Simulation summary

Crystal, Space group, Method, Shear modulus [GPa], Young's modulus E [GPa]
LiCuSiS3, P21, r²SCAN+rVV10, 27, 71
Cs3PbLa4Ta5O21, P1, DFT-r2SCAN, 21, 54
Na2As7Te12, C2/m, DFT-r2SCAN, 11, 28
AcCu3, Pnma, r²SCAN+rVV10, 26, 71
PdAl3, Cmcm, DFT-r2SCAN, 35, 95
W2TeS3, P63/mmc, r²SCAN+rVV10, 36, 88
ScMg2Rh3, P-3m1, DFT-r2SCAN, 65, 169
VS, Cmcm, DFT-r2SCAN, 64, 158
Lu4ZrN4, C2/m, DFT-r2SCAN, 122, 293
Sc4Ge7Cl, Cmcm, r²SCAN+rVV10, 55, 135
MnAlReO7, P-3, r²SCAN+U+rVV10, 55, 132
Mg7Nb2O6N3, P-3m1, DFT-r2SCAN, 132, 318